DFT results

1. Bi2Te3 (C2/m), at 1.5 GPa: rev-vdW-DF2 d$_{max}$ from Bi to its first coordination shell 3.331 Å, volume change -4.748 %
2. TiCoN$_{2}$ (P3m1, No. 156): r2SCAN ΔH$_{f}$ -0.8 eV/atom